Computed values

With PBE, we obtain for Ga₃Ti₅ (#140) a magnetic moment of 0.29 μB per atom. Calculations on W5Si3 (I4/mcm) with r2SCAN yield a density of 14.59 g/cm³, an energy above competing phases of 18 meV/atom, a cohesive energy of 6.89 eV/atom and a states at Fermi level of 0.46 per eV per atom. As measured, W5Si3 (I4/mcm) has a density of 14.56 g/cm³ (W5Si3-type, D8m, X-ray). With r2SCAN, we obtain for MgYB₈ (#26) a magnetic moment of 0.00 μB per atom. Calculations on Ba₂NCl (#166) with r2SCAN yield a formation energy of -1.59 eV per atom. With r²SCAN+rVV10, we obtain for TaPbO₄ (#15) a volume of 13.0 Å³ per atom. With PBEsol+DMFT at 600 K with a fixed double counting, we obtain for PtTi₃ (#223) (double counting: fixed, kelvin: 600) a magnetic ions' share of the states at the poorer edge of the gap by DMFT, taken as 0 if there is no gap or a wide band sets it of 0.0 %. Calculations on skutterudite Ru₄LaP₁₂ with PBE yield a magnetic moment of 0.00 μB per atom. With r2SCAN, we obtain for ZrHgSnTe (P4/nmm) a magnetic moment of 0.00 μB per atom.